tetragonal lanthanum nickel nitride La<sub>2</sub>NiN<sub>2</sub> (#139) was studied in HSE, where its lowest ω<sub>opt</sub>(Γ) (< 0 if imaginary) equals 106.3 cm^-1. BaSrCa2Sb2O (I4mm) was studied in HSE, where its lowest ω<sub>opt</sub>(Γ) (< 0 if imaginary) equals 65.48 cm^-1. Hf2ZrCu (P4/mmm) was studied in GGA-PBEsol, where its lowest ω<sub>opt</sub>(Γ) (< 0 if imaginary) equals 79.53 cm^-1, its phonon-limited basal-plane resistivity at 300 K equals 34.12 μΩ·cm, its phonon resistivity ρ<sub>ph</sub> parallel to c at T = 300 K equals 69.79 μΩ·cm, its EPC constant λ equals 0.422 and its electron MFP at 300 K equals 4.008 nm. tetragonal AgGeInO<sub>4</sub> (#82) was studied in GGA-PBEsol, where its lowest ω<sub>opt</sub>(Γ) (< 0 if imaginary) equals 44.42 cm^-1. Within r²SCAN, orthorhombic intermetallic CaHg<sub>2</sub> (#74) (remark: doubtful) is found to have a lowest ω<sub>opt</sub>(Γ) (< 0 if imaginary) of 12.57 cm^-1. trigonal Pt<sub>2</sub>Se<sub>4</sub>Te<sub>2</sub>Ti (#164) (+1% axial strain in the [11-20] direction) was studied in rVV10, where its lowest ω<sub>opt</sub>(Γ) (< 0 if imaginary) equals 25.37 cm^-1. Within GGA-PBEsol, CdPb3S3Se (R3m) (on the lattice of MgPb3S3Se) is found to have a lowest ω<sub>opt</sub>(Γ) (< 0 if imaginary) of 42.68 cm^-1. Within PET-OMat-S (machine-learned potential), Ta2RuN (P-6m2) is found to have a lowest ω<sub>opt</sub>(Γ) (< 0 if imaginary) of 82.65 cm^-1. Within GGA-PBEsol, W2MoC2Si (Amm2) is found to have a lowest ω<sub>opt</sub>(Γ) (< 0 if imaginary) of 93.69 cm^-1. Within PET-OMat-S (machine-learned potential), MnGa (P213) is found to have a lowest ω<sub>opt</sub>(Γ) (< 0 if imaginary) of 86.87 cm^-1. orthorhombic Ga<sub>5</sub>InPSb<sub>5</sub> (#25) was studied in PET-OMat-S (machine-learned potential), where its lowest ω<sub>opt</sub>(Γ) (< 0 if imaginary) equals 34.89 cm^-1, its lattice thermal conductivity (κ<sub>xx</sub> + κ<sub>yy</sub> + κ<sub>zz</sub>)/3 at 300 K equals 7.958 W m⁻¹ K⁻¹ and its average lattice thermal conductivity of the isotopically pure crystal at 300 K equals 8.041 W m⁻¹ K⁻¹. Within LDA, rhombohedral Br<sub>6</sub>GeK<sub>2</sub>Pb (#146) (at p = 3 GPa) (remark: doubtful: it relaxed to a cell whose proportions differ from the given one's by over 8%) is found to have a lowest ω<sub>opt</sub>(Γ) (< 0 if imaginary) of 32.11 cm^-1. Within GGA-PBEsol, rhombohedral Al<sub>2</sub>As<sub>3</sub>In<sub>2</sub>P (#160) is found to have a lowest ω<sub>opt</sub>(Γ) (< 0 if imaginary) of 41.80 cm^-1. tetragonal BrCs<sub>2</sub>F<sub>5</sub>KMo (#107) (+3% biaxial strain in (001), no Poisson relaxation) was studied in GGA-PBEsol, where its lowest ω<sub>opt</sub>(Γ) (< 0 if imaginary) equals 49.76 cm^-1. tetragonal intermetallic Y<sub>3</sub>AuZn<sub>2</sub> (#123) was studied in GGA-PBEsol, where its lowest ω<sub>opt</sub>(Γ) (< 0 if imaginary) equals 65.49 cm^-1, its phonon-limited basal-plane resistivity at 300 K equals 53.83 μΩ·cm, its phonon resistivity ρ<sub>ph</sub> parallel to c at T = 300 K equals 82.59 μΩ·cm, its EPC constant λ equals 0.558 and its electron MFP at 300 K equals 2.879 nm. 3R-MoSe<sub>2</sub> (#160) was studied in r2SCAN+D3(BJ), where its lowest ω<sub>opt</sub>(Γ) (< 0 if imaginary) equals 171.1 cm^-1.